Computed values

| formula | symmetry | system | method | result |
|---|---|---|---|---|
| Na3TeF | Pm-3m | +1.5% biaxial strain in the (001) plane, other dimensions held | revTPSS | calculated VBM–CBM gap 2.35 eV |
| Ga5Al3P8 | Amm2 | -3% uniaxial strain along [001] | HSE06 hybrid DFT | maximum distance from Ga to its first-shell neighbors 2.361 Å; average transverse strain 0.955 % |